{"compound": "the gas-phase reaction NbCl4(hmds) → NbCl4 + hmds", "system": "hmds: bis(trimethylsilyl)amido", "method": "ωB97M-V//PBE0-D3(BJ)", "remark": "not checked against measurements", "bond dissociation enthalpy at 298 K [kJ/mol]": 298.0, "Gibbs free energy of reaction at 298 K and 1 bar [kJ/mol]": 225, "Gibbs free energy of reaction at 500 K and 1 bar [kJ/mol]": 177, "Gibbs free energy of reaction at 700 K and 1 bar [kJ/mol]": 130}
{"compound": "amorphous SiO₂ with a surface F coverage of 4.1 nm⁻²", "system": "etch step (*O)SiF3 + CH3F(g) → *OCH3 + SiF4(g) (CH3F breaking the last Si-O back bond; once the site has reacted with 1 HF), Si site with initial Si-F bond lengths of 1.56, 1.57 and 1.57 Å and Si-O of 1.61 Å, cleavage of the 1.61 Å bond, 1.45 nm² surface cell", "method": "HSE06-D3(BJ)//r2SCAN+rVV10 with a CCSD(T) cluster correction", "remark": "not checked against measurements; one patch of a glass that a learned potential made; one site of one small amorphous model; the surface is metastable, as it has a lower form", "reactant adsorption energy (negative if bound) [eV]": -0.15, "ΔE (separated reactants → separated products) [eV]": -0.07, "relative energy of the adsorbed product state (separated reactants = 0) [eV]": -0.44}
{"compound": "dissociative attachment of a free electron to SiF(OSiH₃) (gas phase, products Si(OSiH₃)⁻ and F)", "method": "ωB97M-V//ωB97X-D3(BJ)", "remark": "not checked against measurements", "0 K thermochemical limit for the reaction [eV]": 5.96}
{"compound": "hydroxylated m-ZrO₂(-111), bridging OH coverage 4.5 nm⁻²", "system": "bis(ethylcyclopentadienyl)ruthenium adsorbed on a full inhibitor layer of aniline (bound by aniline + OH* → C6H6N* + H2O; 2.3 per nm²), less one molecule per cell,, supercell area 1.33 nm², p_gas = 10 Pa", "method": "transition-state theory on rev-vdW-DF2//r2SCAN+rVV10", "remark": "not checked against measurements; with estimated vibrations", "log10 θ_eq of the intact molecule at 250 °C, neglecting reactions": -5.2}
{"compound": "ion-pair production in the gas phase (e + SiH(OH)₂ → SiH(OH)⁺ + OH⁻ + e)", "method": "r2SCAN-D4//ωB97X-D3(BJ)", "remark": "not checked against measurements", "0 K thermochemical limit for the reaction [eV]": 11.01}
{"compound": "clean RuAl(110) surface", "system": "surface Al atom (bonded to 6 Ru and 4 Al, and to Ta of the adsorbate; level with the adsorbate-free surface's top heavy atom) beside intact adsorbed TaF5, surface coverage 1.00 nm⁻²", "method": "PBEsol ΔSCF on r2SCAN+rVV10 geometries", "remark": "its lab check passed, but had no case like this; its calibration, in a metal, may not carry over", "Al 2p3/2 core-electron binding energy (CEBE) from E_F on a scale anchored to one measured line [eV]": 71.89}
{"compound": "bare C54-TiSi2(001)", "system": "surface Ti atom (bonded to 8 Si, and to Cl of the adsorbate; 0.1 Å above the adsorbate-free surface's top heavy atom) beside intact adsorbed MoO2Cl2, coverage 0.64 per nm²", "method": "RPBE ΔSCF on r2SCAN+rVV10 geometries", "remark": "its lab check passed, but had no case like this; the thin slab distorts; the surface is metastable, as it has a lower form; partly dissociated, with a bond stretched by over 18%; at best metastable, as a reacted form is lower", "Ti 2p3/2 binding energy shift relative to the substrate peak [eV]": 0.68}
{"compound": "S on Ge's site in free-standing monolayer GeS (puckered)", "method": "rev-vdW-DF2", "remark": "the same atoms are lower as another defect; one charge is never the lowest in HSE06 (negative U); such values missed their lab check", "acceptor ionization energy (0/-) [eV]": 1.00, "acceptor level (0/-) below E_c [eV]": 0.66, "(0/-1) transition level referenced to vacuum [eV]": -4.16}
{"compound": "reaction Ru(acac)3* → Ru(acac)2* + acac* on Ru/Si-terminated CsCl-type RuSi(110)", "system": "acac: acetylacetonate", "method": "harmonic transition-state theory on optB88-vdW//rev-vdW-DF2", "remark": "the same calculation in rev-vdW-DF2 missed its lab check on barriers; DFT didn't follow the whole path", "log₁₀ of the forward rate constant k_f (s⁻¹) at 200 °C": 9.3, "log₁₀ of the forward rate constant k_f (s⁻¹) at 300 °C": 10.1, "log₁₀ of the forward rate constant k_f (s⁻¹) at 400 °C": 10.6, "log10(k_rev/s⁻¹) at 300 °C, per site at unit coverages": -3.5, "log10 of the reaction probability per gas-surface collision at 300 °C": -1.6}
{"compound": "gaseous SnHCl3", "method": "PBE0-D3(BJ)", "μ [D]": 2.01, "HOMO level [eV]": -9.43, "calculated HOMO-LUMO energy gap [eV]": 7.14, "zero-point vibrational energy [kJ/mol]": 27.5, "absolute entropy at 298 K (standard state) [J/(mol K)]": 344, "harmonic vibrational frequency of the most intense IR band [cm⁻¹]": 391}
{"compound": "aqueous oxidation of the Si-Si bond of SiH2(OH)-SiH2PH2 (a cluster model of phosphorus-doped silicon) by HO2⁻", "system": "1 M etchant, +3 explicit H2O, multi-step oxidation", "method": "PBE0-D3(BJ)/SMD//B3LYP-D4", "remark": "this method missed its lab check", "overall free-energy barrier ΔG‡ (25 °C, largest climb from the reactants or any earlier minimum) [kJ/mol]": 40.6, "per-bond log10 TST rate (rate in s⁻¹) for 1 M etchant at T = 25 °C": 5.7}
{"compound": "interstitial O in amorphous In-Zn-O with an In/Zn atomic ratio of 1/1", "system": "charge -2, as an oxide ion, with O bonded to Zn at 1.89 Å, Zn at 1.93 Å, In at 2.03 Å", "method": "r2SCAN", "remark": "a learned potential made the glass; in a larger cell the conduction band may take its electrons", "highest harmonic LVM wavenumber of the defect in a rigid host [cm⁻¹]": 654, "atoms-in-molecules (AIM) charge on that oxygen atom [e]": -1.30}
{"compound": "gas-phase ion-pair dissociation e⁻ + InFBr₂ → InFBr⁺ + Br⁻ + e⁻", "method": "CCSD(T)//ωB97X-D3(BJ)", "remark": "not checked against measurements", "0 K thermochemical limit for the reaction [eV]": 8.22}
{"compound": "gas-phase reaction [InF]2 → 2 InF", "method": "PBE0-D3(BJ)", "dissociation enthalpy at 298 K [kJ/mol]": 128.9, "entropy of reaction at 298 K and 1 bar [J/(mol K)]": 136}
{"compound": "diffusion of H toward the bulk at the Ni/Si-terminated NiSi(111) surface", "system": "axes b < a < c, the most weakly bound atom of an adsorbed layer of 10.4 H atoms/nm² (8 per cell), with the others left on the surface, from its most stable site on the surface to that up to 2.15 Å deep, no tunneling", "method": "r2SCAN+rVV10 + harmonic transition-state theory on rescaled rev-vdW-DF2 geometries and vibrations", "remark": "not checked against measurements; metastable, as a structure with two adatoms bonded lies lower", "log₁₀ rate constant (s⁻¹) at 200 °C": 7.0, "log₁₀ rate constant (s⁻¹) at 300 °C": 8.0, "log₁₀ rate constant (s⁻¹) at 400 °C": 8.8}
{"compound": "Ge₃Y", "space_group": "Cmcm", "system": "r2SCAN-optimized geometry with lattice parameters c < a < b", "method": "PBEsol", "v_F (Fermi-surface average) [×10⁵ m/s]": 8.52}
{"compound": "zinc-blende-type AlN alloyed with In at a cation fraction of 41.7%", "system": "stress-free, Al₂₈In₂₀N₄₈ SQS supercell, one configuration", "method": "r2SCAN+rVV10", "effective coordination number around Al": 4.0, "mean bond length at Al sites [angstrom]": 1.909, "effective coordination number around In": 4.0, "mean bond length at In sites [angstrom]": 2.137, "effective coordination number around N": 3.6, "mean bond length at N sites [angstrom]": 1.968}
{"compound": "the reaction CH3CH2OH* → CH3CH2O* + H* on Mo(110)", "method": "r2SCAN+rVV10//rev-vdW-DF2", "remark": "the same calculation in rev-vdW-DF2 missed its lab check", "transition-state energy relative to the adsorbed reactant [eV]": 0.26, "transition-state energy referenced to the vapor-phase reactant [eV]": -0.82}
{"compound": "the reaction ZrI4* → ZrI3* + I* on Si-terminated ZrSi2(021) (axes c < a < b)", "method": "rev-vdW-DF2", "remark": "this method missed its lab check", "transition-state energy relative to the adsorbed reactant [eV]": 0.10, "transition-state energy referenced to the vapor-phase reactant [eV]": -2.19}
{"compound": "[BiF(H₂O)₇]²⁺(aq)", "system": "dodecahedral geometry, singlet state", "method": "B3LYP-D4/C-PCM with no outer waters", "maximum harmonic vibrational wavenumber [cm⁻¹]": 3833}
{"compound": "gaseous ZrCpBr", "system": "name: bromo(cyclopentadienyl)zirconium", "method": "PBE0-D3(BJ)//ωB97X-D3(BJ)", "remark": "not checked against measurements", "ionisation energy (vertical) [eV]": 6.36, "adiabatic ionization energy [eV]": 6.33, "electron affinity (vertical) [eV]": 0.82}
{"compound": "reaction MoBr₄(g) + SiH₄(g) → Mo(SiH₃)Br₃(g) + HBr(g)", "method": "CCSD(T)//ωB97X-D3(BJ)", "remark": "not checked against measurements", "heat of reaction ΔH at 298 K [kJ/mol]": 86.0}
{"compound": "one H2O molecule on free-standing monolayer h-BN with a triangular nine-atom hole (six B and three N) whose 9 rim atoms each carry one H", "system": "at the transition state for passing through", "method": "r2SCAN+rVV10", "remark": "the top lies outside the opening, and another way may avoid it", "enlargement of the opening, measured as the mean in-plane movement of the guest's nearest neighbours away from it [angstrom]": -0.02, "maximum displacement magnitude u_max among sheet atoms [angstrom]": 0.13, "ΔE_def of the membrane [eV]": 0.01, "magnetic moment from the integrated net spin density [μB]": 0.00}
{"compound": "clean Al0.5Ga0.5As(110)", "system": "reaction Ga(CH3)3(g) → Ga(CH3)2* + CH3* (dissociative adsorption; Ga(CH3)2 goes to the As atom and CH3 to the Ga atom) at two bonded surface atoms (bare Ga and bare As), 1.36 nm² cell", "method": "r2SCAN+rVV10", "remark": "one random arrangement of the alloy", "ZPE(product) − ZPE(separated reactants) [eV]": 0.06}